DFT results

* dissociative (e,2e) ionization of gas-phase Mo(C2H4)(CO)2 to C2H4⁺ and neutral Mo(CO)2: r2SCAN-D4//ωB97X-D3(BJ) (remark: not checked against measurements; a ground state's spin is unsure) thermochemical threshold energy at 0 K 12.16 eV
* gas-phase dissociative electron attachment e⁻ + GeMe3(dmae) → GeMe2(dmae) + CH3⁻, dmae: 2-dimethylaminoethoxo: ωB97M-V//ωB97X-D3(BJ) (remark: not checked against measurements) thermochemical threshold energy at 0 K 3.28 eV
* dissociative (e,2e) ionization of gas-phase B(CF3)2 to CF3⁺ and neutral B(CF3): B2GP-PLYP-D3(BJ)//ωB97X-D3(BJ) (remark: not checked against measurements) thermochemical threshold energy at 0 K 12.38 eV
* gas-phase DEA reaction GeCl2Br + e⁻ → GeCl2⁻ + Br: PBE0-D3(BJ)//ωB97X-D3(BJ) (remark: not checked against measurements) thermochemical threshold energy at 0 K 0.03 eV
* gas-phase dissociative ionization e⁻ + SiMeI → SiI + CH3⁺ + 2 e⁻: r2SCAN-D4//ωB97X-D3(BJ) (remark: not checked against measurements) thermochemical threshold energy at 0 K 12.92 eV
* gas-phase dissociative ionization e⁻ + Nb(NtBu)Br3 → Nb(NtBu)Br2 + Br⁺ + 2 e⁻: B2GP-PLYP-D3(BJ)//ωB97X-D3(BJ) (remark: not checked against measurements) thermochemical threshold energy at 0 K 15.80 eV
* gas-phase ion-pair formation e⁻ + S(OH)(OEt) → S(OEt)⁺ + OH⁻ + e⁻: ωB97M-V//ωB97X-D3(BJ) (remark: not checked against measurements) thermochemical threshold energy at 0 K 10.10 eV
* BCl2⁺ + SiH3O⁻ channel in the electron-impact ion-pair dissociation of gas-phase BCl2(OSiH3): r2SCAN-D4//ωB97X-D3(BJ) (remark: not checked against measurements) thermochemical threshold energy at 0 K 10.45 eV
* the gas-phase dissociative electron attachment e⁻ + AlH(iBu) → AlH⁻ + iBu: PBE0-D3(BJ)//ωB97X-D3(BJ) (remark: not checked against measurements) thermochemical threshold energy at 0 K 1.57 eV
* gas-phase dissociative ionization e⁻ + AlH(NHtBu) → AlH + NHtBu⁺ (rearranged) + 2 e⁻: PBE0-D3(BJ)//ωB97X-D3(BJ) (remark: not checked against measurements) thermochemical threshold energy at 0 K 7.80 eV
* the gas-phase ion-pair formation e⁻ + AuMe(PH3) → AuMe⁻ + PH3⁺ + e⁻: ωB97M-V//ωB97X-D3(BJ) (remark: not checked against measurements) thermochemical threshold energy at 0 K 10.73 eV
* electron-impact dissociative attachment of WSCl2 gas forming WSCl and Cl⁻: r2SCAN-D4//ωB97X-D3(BJ) (remark: not checked against measurements; a ground state's spin is unsure) thermochemical threshold energy at 0 K 1.06 eV
* gas-phase dipolar dissociation e⁻ + Ir(PH3) → PH3⁺ + Ir⁻ + e⁻: r2SCAN-D4//ωB97X-D3(BJ) (remark: not checked against measurements) thermochemical threshold energy at 0 K 10.37 eV
* electron-induced dipolar dissociation of gaseous MnBr(CO)5 into Br⁻ and Mn(CO)5⁺: B2GP-PLYP-D3(BJ)//ωB97X-D3(BJ) (remark: not checked against measurements) thermochemical threshold energy at 0 K 7.37 eV
* the gas-phase dissociative electron attachment e⁻ + Ni(OH)2 → Ni(OH) + OH⁻: ωB97M-V//ωB97X-D3(BJ) (remark: not checked against measurements) thermochemical threshold energy at 0 K 2.32 eV
* gas-phase dissociative electron attachment e⁻ + ZrCpMe → ZrMe⁻ + Cp: ωB97M-V//ωB97X-D3(BJ) (remark: not checked against measurements) thermochemical threshold energy at 0 K 3.87 eV
* dissociative (e,2e) ionization of gas-phase IrF3(OH) to OH⁺ and neutral IrF3: ωB97M-V//ωB97X-D3(BJ) (remark: not checked against measurements) thermochemical threshold energy at 0 K 16.11 eV
* gas-phase dissociative ionization e⁻ + AsMe2 → AsMe⁺ + CH3 + 2 e⁻: ωB97M-V//ωB97X-D3(BJ) (remark: not checked against measurements) thermochemical threshold energy at 0 K 11.02 eV
* production of O2CH⁻ plus In(O2CH) by dissociative attachment of a free electron to vapor-phase In(O2CH)2: B2GP-PLYP-D3(BJ)//ωB97X-D3(BJ) (remark: not checked against measurements) thermochemical threshold energy at 0 K -1.36 eV
* gas-phase dissociative electron attachment e⁻ + SnH2Me → SnHMe + H⁻: ωB97M-V//ωB97X-D3(BJ) (remark: not checked against measurements) thermochemical threshold energy at 0 K 1.24 eV
* electron-impact dissociative attachment of HNCO gas forming HNC and O⁻, parent molecule: isocyanic acid: B2GP-PLYP-D3(BJ)//ωB97X-D3(BJ) (remark: not checked against measurements) thermochemical threshold energy at 0 K 4.40 eV
* gas-phase dissociative ionization e⁻ + AlEtCl → AlCl⁺ + C2H5 + 2 e⁻: r2SCAN-D4//ωB97X-D3(BJ) (remark: not checked against measurements) thermochemical threshold energy at 0 K 10.31 eV
* the gas-phase dissociative electron attachment e⁻ + GeF3Cl → GeF2Cl + F⁻: ωB97M-V//ωB97X-D3(BJ) (remark: not checked against measurements) thermochemical threshold energy at 0 K 1.83 eV
* the gas-phase ion-pair formation e⁻ + Fe(CO)(NO) → Fe(NO)⁻ + CO⁺ + e⁻: B2GP-PLYP-D3(BJ)//ωB97X-D3(BJ) (remark: not checked against measurements) thermochemical threshold energy at 0 K 13.90 eV